Computed values

| formula | space group | case | functional | remark | result |
|---|---|---|---|---|---|
| CsCl-type VTc | - | - | DFT (PBEsol) | - | density of states within about 0.2 eV of the Fermi level 0.402 states/eV per atom; mean Fermi velocity 5.981 10⁵ m/s |
| Hf5CN4 | I4/mmm | - | N12 | - | density of states within about 0.2 eV of the Fermi level 0.280 states/eV per atom |
| Ba2VS4 | I4/mmm | (100) surface, 11.5 Å film | DFT (r2SCAN) | - | density of states within about 0.2 eV of the Fermi level 0.322 states/eV per atom; spin polarisation near the Fermi level 95.86 %; largest spin moment on one atom 1.558 μB |
| WOF3 | Cmcm | freestanding sheet, 2 layers | hybrid DFT (HSE06) | - | density of states within about 0.2 eV of the Fermi level 0.445 states/eV per atom |
| IrZn8 | - | (100) slab, about 8 Å thick ({110} on the underlying cubic axes) | HISS+SOC | - | density of states within about 0.2 eV of the Fermi level 0.261 states/eV per atom |
| Ta2Co3Cu3 | Cm | (010) slab, 5.4 Å film | DFT (r2SCAN) | - | density of states within about 0.2 eV of the Fermi level 1.065 states/eV per atom |
| Zr2TaSe6 | R-3 | sheet, 2 layers | DFT-LDA | doubtful: the average over energy may be far from the value at the Fermi level itself, and can even change the other way | density of states within about 0.2 eV of the Fermi level 0.429 states/eV per atom |
| Ta3TiC4 | R-3m | - | optPBE-vdW | - | density of states within about 0.2 eV of the Fermi level 0.306 states/eV per atom |
| RuNi5 | Pmmn | (001) slab, 10.0 Å film | DFT (PBEsol) | - | density of states within about 0.2 eV of the Fermi level 1.627 states/eV per atom; spin polarisation near the Fermi level -33.58 %; largest spin moment on one atom 1.547 μB |
| CaTi2N3 | Immm | (010) slab, 8.3 Å film | DFT-LDA | - | density of states within about 0.2 eV of the Fermi level 0.340 states/eV per atom |
| WRh3 | Pmmn | - | hybrid DFT (HSE06) | - | density of states within about 0.2 eV of the Fermi level 0.623 states/eV per atom |
| Y2RhAl4Ge2 | I4/mmm | (101) surface, 8.1 Å film | DFT (PBEsol) | - | density of states within about 0.2 eV of the Fermi level 0.608 states/eV per atom |
| Rh4Co | C2/m | - | SOGGA | - | density of states within about 0.2 eV of the Fermi level 1.366 states/eV per atom; spin polarisation near the Fermi level -5.12 %; largest spin moment on one atom 1.718 μB |
| Mg4In5Ga | P4/mmm | (110) slab, 9.1 Å film | DFT (PBEsol) | - | density of states within about 0.2 eV of the Fermi level 0.453 states/eV per atom |
| Mg6MnGa2 | - | (10-10) film, about 14 Å thick (on the ordered crystal's own axes), with Al for the outermost Ga | HSE12s | - | density of states within about 0.2 eV of the Fermi level 0.396 states/eV per atom; spin polarisation near the Fermi level 0.36 %; largest spin moment on one atom 4.544 μB |
| ScW | P4/nmm | (001) slab, 22.5 Å film | r2SCAN+SOC | - | density of states within about 0.2 eV of the Fermi level 0.749 states/eV per atom |